Calculated properties

Calculations on CsClF2 in P63/mmc with SOGGA11-X yield a calculated band gap Eg of 8.01 eV.